We ran r2SCAN on H substituting for N in antiperovskite Mn4N (Pm-3m) (1 in 7) and found that its N(E) within ~0.4 eV of EF is 0.733 states/eV per atom and its near-EF spin polarization is -50.28 %.
We ran HSE06 on Se substituting for As in BeGeAs2 (I-42d) (1 in 20) (remark: doubtful: it includes the strain energy of another functional's geometry) and found that its substitution energy is 0.86 eV.
We ran HSEsol on the (110) surface of VW8 (I4/mmm) (13.3 Å film) (remark: doubtful: it includes the strain energy of another functional's geometry) and found that its γ_surf is 3.93 J/m2.
We ran r2SCAN on substitutional cadmium on the gallium site (site 1 of 3) in rhombohedral FeGa (R3̄m) (1 in every 13 substituted) and found that its lattice parameter along the a axis is 12.57 angstrom, its cell parameter along the c axis is 7.739 angstrom, its ⟨dNN⟩ (dopant site, 12-fold coordination) is 2.608 angstrom and its change in cell volume per atom is 2.190 %.
When a sheet of Ta2W2O11 (R-3m) (1 layer) is calculated with rVV10, the formation energy is -2.56 eV atom⁻¹.
When a (010)-oriented orthorhombic GdSeO₃Cl surface (Pnma) (thickness t = 3.5 Å) is calculated with PBEsol+SOC, the total magnetic moment per atom is 1.16 Bohr magnetons per atom.
We ran r2SCAN on substitutional palladium on the iron site (15-fold site) in xifengite (Fe₅Si₃) (1 in every 20 substituted) and found that its N(E) within ~0.4 eV of EF is 0.617 states/eV per atom, its near-EF spin polarization is -56.08 %, its total magnetic moment per cell is 35.34 μ_B and its largest local spin magnetic moment μ_spin is 2.359 μ_B.
We ran OFR2 on hexagonal NbMo₂C₃ (P6̄2c) and found that its N(E) within ~0.4 eV of EF is 0.464 states/eV per atom and its ΔE_mix vs. P6̄m2 MoC and P6̄m2 NbC is 1.555 meV atom⁻¹.